r2SCAN meta-GGA gives Al$_7$Cu$_5$La (Imm2, No. 44) a permittivity at 633 nm (ε1) of -2.1 and a permittivity at 633 nm (ε2) of 33.